Calculated properties

MACE-MPA-0 (machine-learned potential) gives Hf$_4$CuZn (P4/mmm, tetragonal) an E$_f$ of -0.17 eV/atom.

PET-MAD-S 1.6 (machine-learned potential) gives Na$_2$TiF$_6$ (P$\bar{3}$1m, trigonal) an E$_f$ of -3.48 eV/atom.

PET-OMat-S (machine-learned potential) gives Sr$_2$Bi$_3$ (Immm, orthorhombic) an E$_f$ of -0.69 eV/atom.

revTPSS gives AuGePSe (R3m) (remark: doubtful: it includes the strain energy of another functional's geometry) an E$_f$ of 0.08 eV/atom.